We ran r²SCAN+rVV10 on rhombohedral tungsten sulfide selenide (R3m, no. 160) and found that its formation energy per atom is -0.8 eV per atom.
We ran r2SCAN meta-GGA on trigonal LaZnPO (P3m1, no. 156) and found that its formation energy per atom is -2.0 eV per atom.
When monoclinic RuAsP (P2/m, no. 10) is calculated with r²SCAN+rVV10, the formation energy per atom is -0.5 eV per atom.
We ran r2SCAN meta-GGA on Cs2Pb2Si3O9 (R3) and found that its formation energy per atom is -2.4 eV per atom.
We ran optB86b-vdW on monoclinic Y(OH)2Br (P21/m, no. 11) and found that its formation energy per atom is -2.1 eV per atom.
When rhombohedral NaSbN2 (R-3m, no. 166) is calculated with r2SCAN meta-GGA, the formation energy per atom is 0.0 eV per atom.
When monoclinic K2CaZn2Te4 (C2/m, no. 12) is calculated with r²SCANh, the formation energy per atom is -1.2 eV per atom.
When tetragonal YAu9 (P4/m, no. 83) is calculated with r2SCAN meta-GGA, the formation energy per atom is -0.3 eV per atom.
We ran r2SCAN meta-GGA on SrMgPd (P-62m) and found that its formation energy per atom is -0.5 eV per atom.
We ran r²SCAN+rVV10 on IBrCl (P21/c) and found that its formation energy per atom is -0.1 eV per atom.
We ran r²SCAN+rVV10 on Rb2ThCl6 (P-3m1) and found that its formation energy per atom is -2.5 eV per atom.
When cubic ScNb2Al (F-43m, no. 216) is calculated with r²SCAN+rVV10, the formation energy per atom is -0.1 eV per atom.